First-principles data

A Ga atom (with a share of the trapped electrons; neighbours O at 1.87, 1.91 and 1.96 Å; nearest metal Ga at 2.66 Å; 1.73 Å from the defect) at an O vacancy (charge 0; the missing O was bonded to 1 In and 2 Ga; nearest metals Ga at 1.5 Å, Ga at 1.7 Å, In at 2.2 Å, Ga at 3.5 Å and Ga at 3.6 Å) in amorphous indium gallium oxide with an atomic In:Ga ratio of 1:5 was studied in DFT (r2SCAN) (remark: a learned potential made the glass), where its s-electron gain inside the atomic sphere vs. the same atom with no defect equals 0.06.